Simulation summary

Q: What does HSE06 give for Na3Y3PaS8 (space group R-3m)?
A: The calculated band gap Eg is 1.7 eV.